{"compound": "NaPuWO₈Se", "space_group": "I-4", "method": "r²SCAN", "electron mass (in the ab plane) [m_e]": 1.9, "electron mass (along c) [m_e]": 10}
{"compound": "GdTbP₂O₈", "space_group": "I-4m2", "method": "HSE06", "remark": "4f levels left out", "calculated band gap [eV]": 7.73}